Calculated properties

[r2SCAN] cubic calcium difluoride, substitutional Cd impurity at the Ca site (Cd_Ca): shortest Cd–F bond length, q = -2 = 2.76 Å, off-centre displacement of the Cd atom at charge -2 = 0.06 Å
[HSE06] Si dangling bond (backed by two O and one Si) with added S near the interface of SiO2 on Si(001) (model 2), depth in a-SiO2 = 0.9 Å, relative to interface 1 (remark: one site in one model; a lower structure may be missing; the passivant also bonds to other atoms; includes a wider rearrangement of the stack; its rebonding leaves an atom further out short of a bond; this method missed its lab check): 0/-1 trap level above the silicon valence band edge = 0.37 eV
[DD-r2SCAN + one-dimensional multiphonon theory with HSE06 coupling] cubic aluminium arsenide, Al antisite on the As site (Al_As), spin-polarized, total moment 3 μB at charge state +1 and 2 μB at charge state 0 (remark: the carrier changes its orbital on the way; from an extrapolated curve; such values missed their lab check badly, and real capture can be far faster): σ_p(T = 300 K) for direct multiphonon capture of a hole at a defect of charge 0 = 1.4e-18 cm²
[r2SCAN+rVV10] bare Ge(100), with buckled dimers (p(2×2)), N atom (in C2H6N; bonded to 2 C, and to Ge of the surface) of the adsorbed product of the step ZrCp(NMe2)3 → Zr(C5H5)(NMe2)2* + NMe2*, coverage 0.78 per nm² (remark: the product may have lower forms): N-C bond distance = 1.45 Å, N–Ge bond length to the surface = 1.88 Å, height along the surface normal, measured from the adsorbate-free slab's topmost heavy atom = 1.3 Å
[rev-vdW-DF2] AbA BcB AbA CaC AcA polytype of 5-layer WSe2, bottom-up stacking notation, uppercase anions (remark: not checked against measurements; sensitive to the choice of valence shells): per-interface interlayer cohesive energy = 22.64 meV/Å²
[LAK on r2SCAN geometries] amorphous 3:2:1 indium-gallium-zinc oxide, O atom (bonded to 1 In and 2 Ga; 1.68 Å from the defect) at an O vacancy holding two H (charge +2; as one H on metal and a hydroxyl; the missing O was bonded to 3 In and 1 Ga; nearest metals In at 2.1 Å, In at 2.2 Å, Ga at 2.4 Å, In at 2.4 Å and Ga at 3.7 Å) (remark: such values missed their lab check; a learned potential made the glass): ¹⁷O C_Q = -3.53 MHz
[detailed balance with unit sticking on rev-vdW-DF2] CH2CHCCH adsorbed on Al-terminated Ni2Al3(10-11) (remark: this method missed its lab check on binding energies): lg(k_des/s⁻¹) at T = 200 °C = -19.1, lg(k_des/s⁻¹) at T = 300 °C = -12.4, lg(k_des/s⁻¹) at T = 400 °C = -7.7
[CCSD(T)//ωB97X-D3(BJ)] gas-phase silyl group transfer between SiH3N(CH3)2 and Si2Cl6 producing SiH3SiCl3 and SiCl3N(CH3)2 (remark: not checked against measurements): H(products) − H(reactants) at 298 K = -37.9 kJ/mol